Compound & Symmetry & Functional & T_c (iso. Eliashberg, r2SCAN) [K] & experimental value \\
\hline
LaPtCuSn₂ & P2₁/m & isotropic Eliashberg theory in r2SCAN & 0.4 & - \\
Ba₂In₇Ge & P4̄m2 & isotropic Eliashberg theory in r2SCAN & 0.2 & - \\
Sr₂CaSn₅ & Cmcm & isotropic Eliashberg theory in r2SCAN & 0.6 & - \\
Sc₆Ni₂N & P2₁/c & isotropic Eliashberg theory in r2SCAN & 7.4 & - \\
Tb₂Pt₃Al₅ & Cmc2₁ & isotropic Eliashberg theory in r2SCAN & 1.0 & - \\
HfTaC₂ & R3̄m & isotropic Eliashberg theory in r2SCAN & 3.6 & - \\
Ca₂NiPd₂ & Cmce & isotropic Eliashberg theory in r2SCAN & 0.0 & - \\
Mg₂Cd₅In₅ & C2/m & isotropic Eliashberg theory in r2SCAN & 2.1 & - \\
Cu5As & Cmmm & isotropic Eliashberg theory in r2SCAN & 0.0 & - \\
Hf4ZrC4 & C2/m & isotropic Eliashberg theory in r2SCAN & 0.0 & - \\
HfZr₂C₂ & C2/m & isotropic Eliashberg theory in r2SCAN & 0.0 & - \\
NbPt₆Ga & Fm3̄m & isotropic Eliashberg theory in r2SCAN & 0.0 & - \\
Pd3CuGa4 & R3 & isotropic Eliashberg theory in r2SCAN & 0.0 & - \\
ThB6 & Pm-3m & isotropic Eliashberg theory in r2SCAN & 0.1 & superconducting temperature = 0.74 K (CaB6 type) \\
Pt₇CdSb₂ & I4/mmm & isotropic Eliashberg theory in r2SCAN & 0.0 & - \\
BaTh₃As₄ & P6₃/mmc & isotropic Eliashberg theory in r2SCAN & 0.0 & - \\